PBEsol gives Zn₂Ge in Fd3̄m a mean atomic volume of 16.2 Å³/atom.